Computed values

1. AlFI2(ads) → AlI2(ads) + F(ads) on NiAl(110) with mixed Al/Ni termination: harmonic transition-state theory on rev-vdW-DF2 (remark: this method missed its lab check on barriers) log10(k_rev/s⁻¹) at 300 °C, per site at unit coverages 12.0, log10 of the reactive sticking coefficient at 300 °C 0.0